First-principles data

vdW-DF-cx gives a (010)-oriented surface of NbVS₄ (space group Cmmm) (slab thickness = 8.3 Å) (remark: doubtful: it includes the strain energy of another functional's geometry) a γ_surf of 0.6 J m-2.

GGA-PBEsol predicts that the (11-20) surface of ZnSiAsBi (space group R3m) (6.2 Å film) has a γ_surf of 0.5 J m-2.

DFT-LDA predicts that a (001)-oriented surface of KSbS₂ (space group C2/c) (slab thickness = 14.6 Å) (remark: doubtful: it includes the strain energy of another functional's geometry) has a γ_surf of 0.3 J m-2.

GGA-PBE predicts that a (110)-oriented surface of monoclinic indium germanate (slab thickness = 15.9 Å) has a γ_surf of 0.8 J m-2.